Simulation summary

[DFT (r2SCAN)] SrAg3Ga9 (P-1), neutral Ga vacancy (site 4 of 5), 26-atom cell (remark: doubtful: a label or description may not fit the structure that was computed): density of states within about 0.4 eV of the Fermi energy = 0.308 states/eV per atom
[DFT-PBEsol] Rh7CoW (Fmm2): magnetization M = 0.10 μB per atom
[LAK] orthorhombic ZnGeN2 (Pna2_1), (010) surface, 12.8 Å thick film (remark: doubtful: it includes the strain energy of another functional's geometry): surface energy γ = 1.86 J/m^2
[PET-OMAD-S (machine-learned potential)] Au4Ag4Li3 (Cm): E_f = -0.27 eV per atom
[rVV10] Sb2S2Se (C2/m), As substituting for S (3-fold site), 1 in 12: energy of substitution = 1.26 eV
[PET-MAD-S 1.6 (machine-learned potential)] Ga6SbAs5 (P31m), (10-10) surface, 12.1 Å thick film: surface energy γ = 0.59 J/m^2
[DFT-PBEsol] SnAlV6 (Pm-3): average volume per atom = 14.1 Å^3/atom
[r2SCAN+rVV10] KCuHfS3 (Cmcm), neutral Cu vacancy, 36-atom cell (remark: doubtful: the moment doesn't fit the electron count, so bands are partly filled on this k-mesh): total magnetic moment per cell = 0.586 Bohr magnetons, maximum atom-resolved spin moment = 0.066 Bohr magnetons
[HSEsol] HgCu2Br3I (Cm), neutral bromine vacancy defect (VBr) (site 2 of 2), supercell of 35 atoms: calculated largest energy gap near the Fermi level = 1.331 eV, calculated energy separation between the highest filled and lowest empty states = 0.286 eV, total magnetic moment per cell = 1 Bohr magnetons, maximum atom-resolved spin moment = 0.176 Bohr magnetons
[MVS] Hf2NbC3 (I4/mmm), (001) surface, 6.8 Å film: density of states within about 0.2 eV of the Fermi energy = 0.227 states/eV per atom
[optB88-vdW] MoW3S5Te3 (Pm), neutral tellurium vacancy defect (VTe) (site 2 of 3), 24-atom host supercell, chemical potentials taken from the elemental phases (remark: doubtful: it includes the strain energy of another functional's geometry): formation energy = 1.73 eV
[DFT-PBEsol] AgLa2Sr (P4mm), (110) surface, 8.0 Å thick film: surface energy γ = 0.67 J/m^2
[DFT (r2SCAN)] TaTl3S4 (I-43m), titanium replacing tantalum (TiTa), 1/4 substitution: energy of substitution = 1.02 eV
[hybrid DFT (HSE06)] NbTaAl2O8 (Cm), neutral oxygen vacancy defect (VO) (site 6 of 8), supercell of 36 atoms: average outward breathing displacement of the defect's nearest neighbours = 0.064 Å, largest host-atom relaxation distance = 0.122 Å
[MACE-MPA-0 (machine-learned potential)] Ta5Nb2Co6 (R-3m): average volume per atom = 14.4 Å^3/atom
[DFT (r2SCAN)] VCu3S3Se (R3m), bromine replacing sulfur (Br_S), 1/12 substitution: total magnetic moment per cell = 1 Bohr magnetons, maximum atom-resolved spin moment = 0.994 Bohr magnetons
[DFT (LDA)] Pt3Zr2Se10 (C2/m) (remark: doubtful): me* = 0.55 mₑ
[LDA+U] Ti5Sc3N8 (R-3m), oxygen replacing nitrogen (ON) (next to 3 Sc and 3 Ti), x_O = 12.5%: density of states within about 0.4 eV of the Fermi energy = 0.369 states/eV per atom
[PET-OMat-S (machine-learned potential)] Ga5U3 (Cmmm): E_f = -0.17 eV per atom
[hybrid DFT (HSE06)] BiIn3Te4 (Pmmn), zinc replacing indium (ZnIn) (site 2 of 2), 1/12 substitution (remark: doubtful: it includes the strain energy of another functional's geometry): energy of substitution = 0.16 eV
[DFT-PBEsol] CaGe2O5 (Pbam), indium replacing germanium (InGe) (6-fold site), 1/8 substitution: total magnetic moment per cell = 1 Bohr magnetons, maximum atom-resolved spin moment = 0.170 Bohr magnetons
[hybrid DFT (HSE06)] tetragonal PdS, chlorine replacing sulfur (ClS), 1/16 substitution (remark: doubtful: it includes the strain energy of another functional's geometry): energy of substitution = 0.74 eV
[SevenNet-0 (machine-learned potential)] double perovskite CuIrSr2O6 (remark: not the ground state; doubtful: it relaxed to a cell whose proportions differ from the given one's by over 8%): lowest ω_opt(Γ) (< 0 if imaginary) = 109.8 cm-1
[DFT-PBEsol] Ti3MgO6 (R-3): c44 = 65.85 GPa, ν (Hill average) = 0.273, polycrystalline P-wave velocity = 8.023 km s⁻¹, vt (polycrystal) = 4.487 km s⁻¹, θD from elastic constants = 676.3 K
[DFT (r2SCAN)] Nb6Al2MgC3 (Cm): compression modulus = 167 GPa
[hybrid DFT (HSE06)] Cd3AlGa2Bi3Te3 (Cm): calculated bandgap = 0.00 eV
[DFT-PBEsol] ScZnIn2 (Cmcm), neutral In vacancy, 32-atom cell, from the pure elements: formation energy = 1.31 eV
[hybrid DFT (HSE06)] Mo8VTaSi6 (C2): density of states within about 0.4 eV of the Fermi energy = 0.481 states/eV per atom
[PET-OMat-S (machine-learned potential)] Y2K4Sb2Se7I (Cm), far configuration: binding energy Eb of the defect pair (negative for attraction) = 0.824 eV
[PET-OMat-S (machine-learned potential)] Nb12TaSb3 (Pmmm), neutral niobium vacancy defect (VNb) (site 1 of 5), 32-atom host supercell, chemical potentials taken from the elemental phases: formation energy = 2.86 eV
[DFT-PBEsol] SnAgSiAs3 (P1): average bond length from Si to its 4 closest atoms = 2.388 Å
[PET-OMAD-S (machine-learned potential)] TiHfSe4 (C2/m) (remark: doubtful: it includes the strain energy of another functional's geometry): E_f = -1.21 eV per atom